Computed values

BiInO3/PbHfO3 interface, pseudomorphic on PbHfO3(001) / a dielectric-dependent hybrid with spin–orbit coupling / VBO (BiInO3 relative to PbHfO3) 0.011 eV / computed energy gap of BiInO3 3.409 eV / computed energy gap of PbHfO3 3.484 eV